Computed values

Crystal, Case, Theory, Remark, Quadrupole coupling C_Q of ¹¹⁵In [MHz], Field-gradient asymmetry η
amorphous In-Ga-Zn oxide (In:Ga:Zn = 3:2:1), "In atom (bonded to 5 O; 3.73 Å from the defect) at an O vacancy (charge +2; the missing O was bonded to 2 In, 1 Ga and 1 Zn; nearest metals In at 2.3 Å, In at 2.3 Å, Ga at 2.3 Å, Zn at 2.4 Å and Ga at 3.6 Å)", DFT (r2SCAN), "such values missed their lab check, which had only other elements; a learned potential made the glass; includes a lasting rearrangement of the glass", -263, 0.78
"In-Ga-Zn oxide (amorphous, 2:1:1 metal atomic ratio)", "In atom (bonded to 6 O; 3.81 Å from the defect) at an O vacancy holding two H (charge 0; as two H on metals; the missing O was bonded to 1 In, 2 Ga and 1 Zn; nearest metals Ga at 1.7 Å, Zn at 1.8 Å, In at 2.2 Å, Ga at 3.1 Å and In at 3.7 Å)", DFT (r2SCAN), "such values missed their lab check, which had only other elements; a learned potential made the glass", -150, 0.81